## CeCoAl₄ intermetallic (Pmma)
r2SCAN meta-GGA results
average Ce Bader charge: 1.18 e
average Co Bader charge: -4.12 e
average Al Bader charge: 0.74 e

## K₄CdAs₂ (potassium cadmium arsenide) (R-3m)
r²SCAN+rVV10 results
average K Bader charge: 0.75 e
average Cd Bader charge: -0.06 e
average As Bader charge: -1.47 e

## Ca₃Rh₄Ge₁₃ (calcium rhodium germanide) (Pm-3n)
r2SCAN meta-GGA results
average Ca Bader charge: 1.39 e
average Rh Bader charge: -0.86 e
average Ge Bader charge: -0.06 e

## Nb₄Fe₅Zn intermetallic (P4/mmm)
r2SCAN meta-GGA results
average Nb Bader charge: 0.79 e
average Fe Bader charge: -0.61 e
average Zn Bader charge: -0.15 e